First-principles data

Crystal; Symmetry; Case; Theory; Remark; Result; observed
YPt6Sb; P4/mmm, tetragonal; -; PBEsol; without LO-TO splitting; ω_max(Γ) 210 cm^-1; -
MnCr2SnO6; R3, rhombohedral; -; r2SCAN+rVV10; -; E_f -2.19 eV per atom; -
indium sulfide; C2/m, monoclinic; -; HSE06; -; calculated smallest direct gap 1.864 eV; In2S3 (β, I41/amd): smallest direct gap 2.03 eV (300 K, optical)
ZnHfO3; R3c; +0.75% uniaxial strain along [1-100]; HSE06; -; calculated smallest direct gap 5.345 eV; -
In4AlP4Bi; Imm2; -; HSE06; -; V/N 26.6 Å3/atom; -
PbSi5; Imm2; -; PBEsol; -; Debye temperature from elastic constants 381.0 K; -
Sr3BiBr3; Pm-3m, cubic; -; HISS; without LO-TO splitting; ω_max(Γ) 154 cm^-1; -
CuCdGaS3; Cm, monoclinic; (001) biaxial strain, ε∥ = +3%, ε⊥ = 0; PBE0; -; calculated band gap Eg 1.90 eV; -
ScInN2; I41/amd; at 10 GPa; LDA; -; calculated smallest direct gap 1.967 eV; -
Zn5GaSn; P4/mmm, tetragonal; -; r2SCAN; -; D(E) averaged from about 0.2 eV below to about 0.2 eV above EF 0.319 states/eV per atom; -
BeZnSi2Sb2P2; C2, monoclinic; -; r2SCAN; -; E_f -0.12 eV per atom; -
K3NbSe4; I-43m; -; r2SCAN; -; minimum optical phonon frequency ω_min at the Γ point (imaginary modes negative) 55.00 cm^-1; -
Nb4InAlC2; P-6m2, hexagonal; -; MACE-MPA-0 (machine-learned potential); -; V/N 15.5 Å3/atom; -
La2HfZrGe2; C2/m, monoclinic; -; HSE06; -; calculated band gap Eg 0.00 eV; -
Au5In; P-6m2, hexagonal; -; PBEsol; -; "minimum optical phonon frequency ω_min at the Γ point (imaginary modes negative) 25.89 cm^-1; ab-plane electron-phonon resistivity at room temperature 7.102 uOhm cm; ρph(300 K) along c 6.001 uOhm cm; dimensionless electron–phonon coupling λel-ph 0.317; 300 K electron mean free path 16.70 nm"; -
CsRbNiO2; Cmcm; -; r2SCAN; doubtful; directional harmonic mean hole mass ⟨1/mh*⟩⁻¹ 1.934 mₑ; -
Li2HgTe2; I4/mmm, tetragonal; -; r2SCAN; -; CBM effective mass 0.23 mₑ; -
RbPtF6; R-3m; -; r2SCAN; doubtful: the cell's symmetry or starting geometry may have kept it from a lower structure; "mass density 5.070 g/cm^3; lattice constant a 7.704 Å; cell parameter along the c axis 7.541 Å; average distance from the Rb site to its 12 nearest neighbors 2.990 Å"; -
RhPt5; C2/m; -; PBEsol; -; E_f 0.00 eV per atom; -
silver metaborate; C2/m, monoclinic; -; r2SCAN+rVV10; -; E_f -1.64 eV per atom; -
Lu2CuAu; Fm-3m, cubic; in the Y2CuAu lattice; r2SCAN; without LO-TO splitting; ω_max(Γ) 107 cm^-1; -
MnCuZn6; P4/mmm; -; PBEsol; doubtful: it relaxed to a cell whose proportions differ from the given one's by over 8%; V/N 13.1 Å3/atom; -
K3NbO4; Imm2, orthorhombic; in the Tl3NbO4 lattice; PBEsol; -; calculated smallest direct gap 2.979 eV; -
TiSnPtS6; P3m1; +5.4% shear strain between [1-100] and [11-20]; r2SCAN+D3(BJ); without LO-TO splitting; ω_max(Γ) 382 cm^-1; -